DFT results

ZrSSe in #156, 2D sheet, 1 layer thick
functional: HSE06@PBE
electron affinity: 4.74 eV

rock-salt SrO in Fm-3m, (110) surface, 3.6 Å film
functional: PBE
electron affinity: 1.26 eV
lab value: SrO (Fm-3m): electron affinity = 1 eV

2H-silicon carbide (10-10), 13.3 Å film with H-terminated surfaces
functional: PBE+D3
electron affinity: 2.35 eV

K2NiF4-type rubidium tetrachlorocadmate (100), 10.4 Å thin film
functional: PBE
electron affinity: 2.95 eV